Within DFT (PBEsol), a (110)-oriented tetragonal PdRhSc2 surface in P4/mmm, tetragonal (film thickness 11.3 Å) is found to have a work function Φ of 3.92 eV.